formula, symmetry, system, method, N↑ − N↓ summed over all B atoms [electrons], N↑ − N↓ summed over all Co atoms [electrons], N↑ − N↓ summed over all N atoms [electrons]
BN, F-43m, "Co on B's site, charge +1, spin 1/2, about Cs symmetry", HSE06, 0.03, 0.85, 0.12